Computed values

Compound, Space group, System, Functional, Remark, Result, experiment
Mg1 O6 Zn5, "R3, rhombohedral", -, PBEsol, -, lattice constant a 5.616 Å; lattice constant c 15.63 Å; density 5.219 g/cm³; mean distance to the nearest neighbour 1.971 Å; shortest distance from O to its first shell of neighbours 1.966 Å; longest distance from O to its first shell of neighbours 1.992 Å, -
LiGaS2 (lithium thiogallate), "P3m1, trigonal", -, PBEsol, -, bulk modulus 43 GPa, -
Al4 Co1 Cu1 Ni2, "Pmmm, orthorhombic", -, PBEsol, -, density of states within about 0.2 eV of the Fermi level 0.462 states/eV per atom, -
β-H2CoO2, -, "(0001) biaxial strain, ε_∥ = +1.6%, ε_⊥ = 0", optB88-vdW, -, "spin polarisation near the Fermi level -99.95 %; largest spin moment on one atom 2.620 μB; energy relative to the unstrained cell 3.123 meV/atom; mean in-plane stress, positive in tension 2.995 GPa", -
As1 Bi1 Lu1 Y1, "R3m, rhombohedral", -, PBE, -, density of states within about 0.2 eV of the Fermi level 0.182 states/eV per atom; mean Fermi velocity 6.642 10⁵ m/s, -
Na2TaNbO6, P4/mmm, -, RPBE, -, volume 13 Å³/atom, -
Ca2InVO6, P4/mmm, -, rSCAN, -, density of states within about 0.2 eV of the Fermi level 0.073 states/eV per atom, -
germanium-I, -, -, MACE-MPA-0 (machine-learned potential), -, shear modulus (Hill average) 42.40 GPa; Young's modulus (Hill average) 106.7 GPa; energy relative to the Pm-3m structure -236.2 meV/atom; Poisson's ratio (Hill average) 0.258; Vickers hardness (empirical estimate) 6.402 GPa; longitudinal speed of sound in a polycrystal 5.019 km/s, "shear modulus = 54.8 GPa, Young's modulus = 130 GPa, Poisson's ratio = 0.278 (diamond cubic, 125 to 375 K), Knoop hardness = 800 kgf/mm², or 7.85 GPa (diamond, 298 K), longitudinal speed of sound = 5.41 km/s"
Pt1 Ru1 Ti1 W1, "P4mm, tetragonal", -, PBE, -, lowest optical phonon at the zone centre (negative if imaginary) 97.16 cm⁻¹, -
YAlO3, R-3c, +1.12% shear strain between [0001] and [1-100], PET-OMat-S (machine-learned potential), -, energy relative to the unstrained cell 0.436 meV/atom; shear stress 1.217 GPa, -
Hf1 I8 Zr1, "P2, monoclinic", -, PBE, doubtful: it includes the strain energy of another functional's geometry, formation energy -1.1 eV/atom, -
O5 Sn1 W1, "Amm2, orthorhombic", "(010) biaxial strain, ε_∥ = +2%, ε_⊥ = 0", PBEsol, -, "energy relative to the unstrained cell 15.53 meV/atom; mean in-plane stress, positive in tension 8.449 GPa", -
NiSi, Fm-3m, -, PET-OMat-S (machine-learned potential), -, energy relative to the Pnma structure 511.2 meV/atom, -
Ba2 Sn3, "Immm, orthorhombic", -, PBEsol, -, lattice constant a 5.033 Å; lattice constant b 6.537 Å; lattice constant c 10.50 Å; density 6.062 g/cm³; mean distance to the nearest neighbour 3.251 Å; shortest distance from Ba to its first shell of neighbours 3.576 Å, -
ZrPtSe4, P2/m, +1.12% shear strain between [001] and [010], SevenNet-0+D3(BJ) (machine-learned potential), -, lowest optical phonon at the zone centre (negative if imaginary) -27.67 cm⁻¹, -
Cd2SeTe, P3m1, -, PBE+D3(BJ), without LO-TO splitting, highest zone-center phonon 177 cm-1, -